Calculated properties

Compound	Case	Theory	Remark	Result
amorphous In-Ga-Zn oxide (In:Ga:Zn = 2:1:2)	O atom (neighbours Ga at 1.91 Å (which has 4 O), In at 2.20 Å (5 O), In at 2.30 Å (6 O), In at 2.50 Å (6 O); 2.46 Å from the defect) at an O vacancy holding one H (charge +1; as H on metal; the missing O was bonded to 2 In and 1 Ga; nearest metals In at 2.0 Å, Ga at 2.0 Å, In at 2.1 Å, Ga at 3.2 Å and Zn at 3.6 Å)	HSE06 ΔSCF on r2SCAN geometries	not checked against measurements; a learned potential made the glass; includes a lasting rearrangement of the glass; without the cell's charged background, about 0.2 eV higher per unit of positive charge	EB(O 1s) − ⟨EB(O 1s, defect-free film)⟩ -0.08 eV
unfunctionalized (0001) face of hexagonal La2O3	O atom (bonded to C, and to 2 La of the surface) of intact adsorbed acetic acid, adsorbate coverage of 0.83 per nm²	r2SCAN ΔSCF on r2SCAN+rVV10 geometries	its lab check passed, but had no case like this; the substrate's O line converged slowly; at best metastable, as a reacted form is lower; a little less sure, as it converged slowly	XPS chemical shift of O 1s from the substrate component 1.75 eV; ΔBE_final(O 1s) vs. substrate peak 1.17 eV
monoclinic Ga2O3	Ca(Ga)-V(O) complex, charge +1, on the Ga site with 4 O at 1.84 to 1.87 Å, the O site with 3 Ga at 1.84 to 1.94 Å and the Ga site with 6 O at 1.94 to 2.07 Å, atom: O with 2 Ga at 1.80 to 1.89 Å and 1 Ca at 2.17 Å, 2.2 Å from the defect	HSE06 ΔSCF on r2SCAN geometries	such values missed their lab check	oxygen 1s core-electron binding energy minus its value at the same site in the defect-free lattice -0.50 eV; O 1s core-level shift with respect to the site-averaged pristine bulk value -0.74 eV
amorphous InGaZnO4 (cooled at 3 K/ps)	O atom (of those within 4 Å) whose 1s level changes most at an O vacancy holding one H (charge -1; with two electrons trapped on metals)	r2SCAN ΔSCF	not checked against measurements; a learned potential made the glass; without the cell's charged background, about 0.2 eV higher per unit of positive charge; some sites may ionize in a larger cell; some sites include a lasting rearrangement of the glass; most sites are probably less stable than at charge +1	average O 1s binding energy shift of 29 sites with respect to the O average in the defect-free film -0.39 eV; O 1s core-level binding energy shift relative to the O average in the defect-free film (minimum over 29 sites) -1.16 eV; O 1s core-level shift (CLS) from the mean O 1s BE of the defect-free film, maximum across 29 sites 0.44 eV; mean core-level binding-energy shift ΔEB of O 1s (3 sites bonded to 2 Ga and 1 Zn, zero at the O average of the defect-free film) -0.28 eV; mean core-level binding-energy shift ΔEB of O 1s (3 sites bonded to 1 Ga and 2 Zn, zero at the O average of the defect-free film) -0.57 eV; mean core-level binding-energy shift ΔEB of O 1s (4 sites bonded to 1 In and 2 Ga, zero at the O average of the defect-free film) -0.34 eV